First-principles data

Formula & Case & Method & Remark & Result \\
\hline
amorphous Si$_3$N$_4$ film surface with NH$_2$ and NH site densities of 4.3 and 4.3 nm⁻², respectively & reaction RuO4 → RuO4* (in which the surface's Si-N bond parts) at a full inhibitor layer of 2,2,6,6-tetramethyl-3,5-heptanedione (enol) (bound by Hthd + NH2* → C11H19O2* + NH3; 1.7 per nm²), supercell area of 1.16 nm² & r2SCAN+rVV10 & not checked against measurements; a structure isn't fully relaxed; from a constrained structure, not a true saddle; its edge-sharing tetrahedra may be unusually reactive; its electronic state is in doubt; one patch of a glass that a learned potential made; other bonds change too; the slab has a lower form & TS energy relative to separated reactants 2.95 eV; E$_a$ from the adsorbed state 3.50 eV; inhibitor-induced shift in transition-state energy (inhibited minus uninhibited surface, each at its best site) 2.55 eV \\
non-crystalline HfO$_2$ with 6.7 surface OH groups per square nanometer & reaction O-H* + HfI4 → O-HfI3* + HI at a full inhibitor layer of aniline (bound by aniline + OH* → C6H6N* + H2O; 4.2 per nm²), less one molecule per cell,, supercell area of 1.19 nm² & optB88-vdW//r2SCAN+rVV10 & not checked against measurements; one patch of a glass that a learned potential made & TS energy relative to separated reactants 0.26 eV; E$_a$ from the adsorbed state 1.14 eV; inhibitor-induced shift in transition-state energy (inhibited minus uninhibited surface, each at its best site) 2.24 eV; ΔE$_r$ for forming the adsorbed products from the non-interacting reactants -0.42 eV; ΔE$_r$ for non-interacting reactants going to non-interacting products -0.94 eV \\